r²SCAN+rVV10 predicts that ordered PtBr0.5Cl0.5 (#160) has a zz component of the Br electric-field-gradient tensor in its principal axis system of -2.06 ×10²¹ V/m², a Br quadrupolar asymmetry parameter η_Q of 0.00, a size of the Br NMR quadrupolar coupling C_Q of 15.4 MHz, a highest nuclear quadrupole resonance frequency of bromine of 7.69 MHz, a zz component of the Cl electric-field-gradient tensor in its principal axis system of -3.40 ×10²¹ V/m² and a Cl quadrupolar asymmetry parameter η_Q of 0.00.

DFT (r2SCAN) gives intermetallic LaIn7 (#225) a zz component of the La electric-field-gradient tensor in its principal axis system of 0.00 ×10²¹ V/m².

r²SCAN+rVV10 predicts that AgInSeS (#9) has a zz component of the Ag electric-field-gradient tensor in its principal axis system of 5.30 ×10²¹ V/m², an Ag quadrupolar asymmetry parameter η_Q of 0.44, a zz component of the In electric-field-gradient tensor in its principal axis system of -0.59 ×10²¹ V/m², an In quadrupolar asymmetry parameter η_Q of 0.53, a size of the In NMR quadrupolar coupling C_Q of 11.0 MHz and a highest nuclear quadrupole resonance frequency of indium of 1.80 MHz.

DFT (r2SCAN) predicts that barium vanadium sulfide (BaVS3) (#9) has a zz component of the Ba electric-field-gradient tensor in its principal axis system of -3.26 ×10²¹ V/m², a Ba quadrupolar asymmetry parameter η_Q of 0.66, a size of the Ba NMR quadrupolar coupling C_Q of 18.6 MHz, a highest nuclear quadrupole resonance frequency of barium of 9.97 MHz, a zz component of the V electric-field-gradient tensor in its principal axis system of 8.90 ×10²¹ V/m² and a V quadrupolar asymmetry parameter η_Q of 0.16.

r²SCAN+rVV10 gives Ra(OH)Br·2H2O (P4/nmm) a zz component of the Ra electric-field-gradient tensor in its principal axis system of 1.02 ×10²¹ V/m², a Ra quadrupolar asymmetry parameter η_Q of 0.00, a zz component of the Br electric-field-gradient tensor in its principal axis system of -2.98 ×10²¹ V/m², a Br quadrupolar asymmetry parameter η_Q of 0.00, a size of the Br NMR quadrupolar coupling C_Q of 22.3 MHz and a highest nuclear quadrupole resonance frequency of bromine of 11.1 MHz.

DFT (r2SCAN) predicts that intermetallic MnIr3Al4 (#47) has a zz component of the Mn electric-field-gradient tensor in its principal axis system of -3.94 ×10²¹ V/m², a Mn quadrupolar asymmetry parameter η_Q of 0.06, a size of the Mn NMR quadrupolar coupling C_Q of 31.5 MHz and a highest nuclear quadrupole resonance frequency of manganese of 9.44 MHz.

r²SCAN+rVV10 predicts that AuAsSe4 (#2) has a zz component of the As electric-field-gradient tensor in its principal axis system of -2.25 ×10²¹ V/m², an As quadrupolar asymmetry parameter η_Q of 0.52, a size of the As NMR quadrupolar coupling C_Q of 16.9 MHz and a highest nuclear quadrupole resonance frequency of arsenic of 8.85 MHz.

DFT (r2SCAN) gives intermetallic Ca4RhCu3 (#25) a zz component of the Rh electric-field-gradient tensor in its principal axis system of 2.56 ×10²¹ V/m² and a Rh quadrupolar asymmetry parameter η_Q of 0.32.

r²SCAN+rVV10 gives C8H9NO9Zn (#2) a zz component of the N electric-field-gradient tensor in its principal axis system of -2.59 ×10²¹ V/m², a N quadrupolar asymmetry parameter η_Q of 0.17, a size of the N NMR quadrupolar coupling C_Q of 1.28 MHz, a highest nuclear quadrupole resonance frequency of nitrogen of 1.01 MHz, a zz component of the Zn electric-field-gradient tensor in its principal axis system of 1.77 ×10²¹ V/m² and a Zn quadrupolar asymmetry parameter η_Q of 0.55.

DFT (r2SCAN) gives DyGaO3 (Pnma) a zz component of the Ga electric-field-gradient tensor in its principal axis system of 1.86 ×10²¹ V/m², a Ga quadrupolar asymmetry parameter η_Q of 0.44, a size of the Ga NMR quadrupolar coupling C_Q of 7.67 MHz and a highest nuclear quadrupole resonance frequency of gallium of 3.96 MHz.

DFT (r2SCAN) gives sodium yttrium ruthenium oxide (NaY2RuO6) (#14) a zz component of the Na electric-field-gradient tensor in its principal axis system of -0.68 ×10²¹ V/m², a Na quadrupolar asymmetry parameter η_Q of 0.70, a size of the Na NMR quadrupolar coupling C_Q of 1.72 MHz, a highest nuclear quadrupole resonance frequency of sodium of 0.927 MHz, a zz component of the Y electric-field-gradient tensor in its principal axis system of -9.91 ×10²¹ V/m² and an Y quadrupolar asymmetry parameter η_Q of 0.92.

r²SCAN+U gives copper cobalt fluoride (CuCoF5) (#71) a zz component of the Cu electric-field-gradient tensor in its principal axis system of -19.4 ×10²¹ V/m², a Cu quadrupolar asymmetry parameter η_Q of 0.52, a size of the Cu NMR quadrupolar coupling C_Q of 103 MHz, a highest nuclear quadrupole resonance frequency of copper of 53.9 MHz, a zz component of the Co electric-field-gradient tensor in its principal axis system of -1.96 ×10²¹ V/m² and a Co quadrupolar asymmetry parameter η_Q of 0.67.

DFT (r2SCAN) predicts that intermetallic LaRuZn (#14) has a zz component of the La electric-field-gradient tensor in its principal axis system of -5.51 ×10²¹ V/m², a La quadrupolar asymmetry parameter η_Q of 0.82, a size of the La NMR quadrupolar coupling C_Q of 27.5 MHz, a highest nuclear quadrupole resonance frequency of lanthanum of 5.46 MHz, a zz component of the Ru electric-field-gradient tensor in its principal axis system of 9.36 ×10²¹ V/m² and a Ru quadrupolar asymmetry parameter η_Q of 0.63.

DFT (r2SCAN) gives YPd2Al2 (I4/mmm) a zz component of the Y electric-field-gradient tensor in its principal axis system of 6.64 ×10²¹ V/m², an Y quadrupolar asymmetry parameter η_Q of 0.00, a zz component of the Pd electric-field-gradient tensor in its principal axis system of -2.70 ×10²¹ V/m², a Pd quadrupolar asymmetry parameter η_Q of 0.00, a size of the Pd NMR quadrupolar coupling C_Q of 43.1 MHz and a highest nuclear quadrupole resonance frequency of palladium of 12.9 MHz.

r²SCAN+rVV10 gives bayerite aluminum hydroxide (#14) a zz component of the Al electric-field-gradient tensor in its principal axis system of -0.41 ×10²¹ V/m², an Al quadrupolar asymmetry parameter η_Q of 0.78, a size of the Al NMR quadrupolar coupling C_Q of 1.44 MHz and a highest nuclear quadrupole resonance frequency of aluminum of 0.394 MHz.

r²SCAN+rVV10 predicts that Na2Y(CO3)2(OH) (#15) has a zz component of the Y electric-field-gradient tensor in its principal axis system of 4.48 ×10²¹ V/m², an Y quadrupolar asymmetry parameter η_Q of 0.78, a zz component of the H electric-field-gradient tensor in its principal axis system of 3.98 ×10²¹ V/m², a H quadrupolar asymmetry parameter η_Q of 0.02, a size of the H NMR quadrupolar coupling C_Q of 0.275 MHz and a highest nuclear quadrupole resonance frequency of hydrogen of 0.207 MHz.

DFT (r2SCAN) gives CsNO2 (P3121) a zz component of the Cs electric-field-gradient tensor in its principal axis system of -3.29 ×10²¹ V/m², a Cs quadrupolar asymmetry parameter η_Q of 0.03, a size of the Cs NMR quadrupolar coupling C_Q of 0.273 MHz, a highest nuclear quadrupole resonance frequency of cesium of 0.059 MHz, a zz component of the N electric-field-gradient tensor in its principal axis system of -11.8 ×10²¹ V/m² and a N quadrupolar asymmetry parameter η_Q of 0.33.

r²SCAN+rVV10 gives thallium barium thorium bromide (Tl2BaThBr8) (#47) a zz component of the Th electric-field-gradient tensor in its principal axis system of -14.6 ×10²¹ V/m², a Th quadrupolar asymmetry parameter η_Q of 0.99, a size of the Th NMR quadrupolar coupling C_Q of 1100 MHz and a highest nuclear quadrupole resonance frequency of thorium of 292 MHz.

DFT (r2SCAN) gives Li2Mg2(SO4)3 (Pbcn) a zz component of the Li electric-field-gradient tensor in its principal axis system of 0.107 ×10²¹ V/m², a Li quadrupolar asymmetry parameter η_Q of 0.74, a size of the Li NMR quadrupolar coupling C_Q of 0.103 MHz, a highest nuclear quadrupole resonance frequency of lithium of 0.056 MHz, a zz component of the Mg electric-field-gradient tensor in its principal axis system of 0.25 ×10²¹ V/m² and a Mg quadrupolar asymmetry parameter η_Q of 0.48.

r²SCAN+rVV10 predicts that potassium silver cadmium bromide (K3Ag3CdBr8) (#166) has a zz component of the K electric-field-gradient tensor in its principal axis system of -1.34 ×10²¹ V/m², a K quadrupolar asymmetry parameter η_Q of 0.23, a size of the K NMR quadrupolar coupling C_Q of 1.95 MHz, a highest nuclear quadrupole resonance frequency of potassium of 0.986 MHz, a zz component of the Ag electric-field-gradient tensor in its principal axis system of 1.43 ×10²¹ V/m² and an Ag quadrupolar asymmetry parameter η_Q of 0.00.

DFT (r2SCAN) predicts that Cu2PdSnS4 (I-42m) has a zz component of the S electric-field-gradient tensor in its principal axis system of 9.28 ×10²¹ V/m², a S quadrupolar asymmetry parameter η_Q of 0.29, a size of the S NMR quadrupolar coupling C_Q of 15.6 MHz and a highest nuclear quadrupole resonance frequency of sulfur of 7.89 MHz.

r²SCAN+rVV10 predicts that C13H13Cl3CuN4O2 (#2) has a zz component of the Cu electric-field-gradient tensor in its principal axis system of -10.9 ×10²¹ V/m², a Cu quadrupolar asymmetry parameter η_Q of 0.09, a size of the Cu NMR quadrupolar coupling C_Q of 57.8 MHz and a highest nuclear quadrupole resonance frequency of copper of 28.9 MHz.

r²SCAN+rVV10 gives Sr2ScO3Br (#129) a zz component of the Sc electric-field-gradient tensor in its principal axis system of 5.56 ×10²¹ V/m², a Sc quadrupolar asymmetry parameter η_Q of 0.00, a size of the Sc NMR quadrupolar coupling C_Q of 29.6 MHz, a highest nuclear quadrupole resonance frequency of scandium of 6.34 MHz, a zz component of the Br electric-field-gradient tensor in its principal axis system of 1.73 ×10²¹ V/m² and a Br quadrupolar asymmetry parameter η_Q of 0.00.

r²SCAN+rVV10 predicts that sodium lithium tin selenide (NaLiSnSe2) (#12) has a zz component of the Na electric-field-gradient tensor in its principal axis system of -0.93 ×10²¹ V/m², a Na quadrupolar asymmetry parameter η_Q of 0.70, a size of the Na NMR quadrupolar coupling C_Q of 2.34 MHz, a highest nuclear quadrupole resonance frequency of sodium of 1.26 MHz, a zz component of the Li electric-field-gradient tensor in its principal axis system of 0.04 ×10²¹ V/m² and a Li quadrupolar asymmetry parameter η_Q of 0.29.

DFT (r2SCAN) predicts that strontium nickel rhodium antimonide (Sr2Ni3RhSb4) (#115) has a zz component of the Sr electric-field-gradient tensor in its principal axis system of -0.67 ×10²¹ V/m², a Sr quadrupolar asymmetry parameter η_Q of 0.29, a size of the Sr NMR quadrupolar coupling C_Q of 4.95 MHz, a highest nuclear quadrupole resonance frequency of strontium of 0.819 MHz, a zz component of the Rh electric-field-gradient tensor in its principal axis system of 0.51 ×10²¹ V/m² and a Rh quadrupolar asymmetry parameter η_Q of 0.00.

DFT (r2SCAN) gives SrZrPd2Sb2 (P-3m1) a zz component of the Sb electric-field-gradient tensor in its principal axis system of -4.03 ×10²¹ V/m², a Sb quadrupolar asymmetry parameter η_Q of 0.00, a size of the Sb NMR quadrupolar coupling C_Q of 52.9 MHz and a highest nuclear quadrupole resonance frequency of antimony of 15.9 MHz.

DFT (r2SCAN) predicts that ZnSn2O5 (Cmcm) has a zz component of the Zn electric-field-gradient tensor in its principal axis system of 4.30 ×10²¹ V/m², a Zn quadrupolar asymmetry parameter η_Q of 0.19, a size of the Zn NMR quadrupolar coupling C_Q of 12.7 MHz, a highest nuclear quadrupole resonance frequency of zinc of 3.78 MHz, a zz component of the Sn electric-field-gradient tensor in its principal axis system of -4.10 ×10²¹ V/m² and a Sn quadrupolar asymmetry parameter η_Q of 0.19.

DFT (r2SCAN) gives Ti2Nb4C3S3 (#15) a zz component of the Ti electric-field-gradient tensor in its principal axis system of 1.23 ×10²¹ V/m², a Ti quadrupolar asymmetry parameter η_Q of 0.06, a size of the Ti NMR quadrupolar coupling C_Q of 7.33 MHz and a highest nuclear quadrupole resonance frequency of titanium of 1.57 MHz.

DFT (r2SCAN) gives intermetallic YSc2 (#63) a zz component of the Y electric-field-gradient tensor in its principal axis system of 1.20 ×10²¹ V/m² and an Y quadrupolar asymmetry parameter η_Q of 0.68.

DFT (r2SCAN) predicts that radium hafnium fluoride (RaHfF6) (#166) has a zz component of the Ra electric-field-gradient tensor in its principal axis system of 20.9 ×10²¹ V/m², a Ra quadrupolar asymmetry parameter η_Q of 0.00, a zz component of the Hf electric-field-gradient tensor in its principal axis system of -13.6 ×10²¹ V/m², a Hf quadrupolar asymmetry parameter η_Q of 0.00, a size of the Hf NMR quadrupolar coupling C_Q of 1109 MHz and a highest nuclear quadrupole resonance frequency of hafnium of 238 MHz.

r²SCAN+rVV10 gives francium yttrium cadmium sulfide (FrYCdS3) (#63) a zz component of the Fr electric-field-gradient tensor in its principal axis system of 17.4 ×10²¹ V/m², a Fr quadrupolar asymmetry parameter η_Q of 0.14, a zz component of the Y electric-field-gradient tensor in its principal axis system of 4.15 ×10²¹ V/m², an Y quadrupolar asymmetry parameter η_Q of 0.72, a zz component of the Cd electric-field-gradient tensor in its principal axis system of -8.93 ×10²¹ V/m² and a Cd quadrupolar asymmetry parameter η_Q of 0.15.

DFT (r2SCAN) predicts that RbC2O2 (C2/m) has a zz component of the Rb electric-field-gradient tensor in its principal axis system of 2.91 ×10²¹ V/m², a Rb quadrupolar asymmetry parameter η_Q of 0.51, a size of the Rb NMR quadrupolar coupling C_Q of 9.39 MHz, a highest nuclear quadrupole resonance frequency of rubidium of 4.90 MHz, a zz component of the C electric-field-gradient tensor in its principal axis system of 3.45 ×10²¹ V/m² and a C quadrupolar asymmetry parameter η_Q of 0.44.